DFT results

r2SCAN on HSE06 geometries gives the titanium-boron pair (Ti_Mg–B_Mg) in MgO (No. 225) (charge +1, spin 1, about C1 symmetry, nucleus: O with 5 Mg at 2.09 to 2.13 Å and 1 Ti at 2.13 Å, 2.13 Å from the atom with the most spin) an e²qQ/h for ¹⁷O of 0.57 MHz and a spin density integrated over the atom's Voronoi cell of 0.037 electrons.

HISS + one-dimensional multiphonon theory with HSE06 coupling gives a missing aluminum atom in rhombohedral LaAlO3 (total magnetic moment 1 μB for q = -2 and 0 μB for q = -3) (remark: one charge is never the lowest (negative U); from an extrapolated curve; near or past the s-wave limit, so it only shows fast capture; such values missed their lab check badly, and real capture can be far faster) a direct multiphonon hole capture cross-section at room temperature, charge state -3 of 1.8e-13 cm².

rev-vdW-DF2//r2SCAN+rVV10 predicts that the etch step (*O)2SiF2 + CF3(g) → (*O)SiF2• + *OCF3 (CF3• breaking the Si-O back bond, from the O side; once the site has reacted with 1 HF) on amorphous SiO2 with 4.1 F/nm² (Si site, starting bonds (Å): F 1.56, F 1.57, O 1.60, O 1.60, cell 1.45 nm²) (remark: not checked against measurements; a structure isn't fully relaxed; one patch of a glass that a learned potential made; one site of one small amorphous model; the surface is metastable, as it has a lower form) has an E_ads of the reactant prior to reaction (more negative = stronger binding) of -0.23 eV and a reaction energy referenced to the separated reactants of 0.95 eV.

RPBE//rev-vdW-DF2 gives the reaction Ir(hfac)(CO)2(g) + 5/3 O3(g) → Ir(s) + 5/2 CF2O(g) + 2 CO2(g) + 5/2 CO(g) + HF(g) (hfac: hexafluoroacetylacetonate) (remark: this method missed its lab check, putting depositions too far uphill) a reaction energy (electronic) of -11.54 eV, a thermodynamic driving force as ΔG of reaction at 200 °C, each gas at 1 bar of -15.70 eV, a thermodynamic driving force as ΔG of reaction at 300 °C, each gas at 1 bar of -16.51 eV and a thermodynamic driving force as ΔG of reaction at 400 °C, each gas at 1 bar of -17.32 eV.